Q: What does DFT (r2SCAN) give for Ca4MgPdSi2 in I4/mcm?
A: The relative excess of the density of states just below the Fermi level over that just above is -62 % and the min(DOS just below E_F, DOS just above E_F) is 0.10 per eV per atom.

Q: What does DFT (LDA) give for Pd3Tl in P63/mmc?
A: The relative excess of the density of states just below the Fermi level over that just above is 60 % and the min(DOS just below E_F, DOS just above E_F) is 0.36 per eV per atom.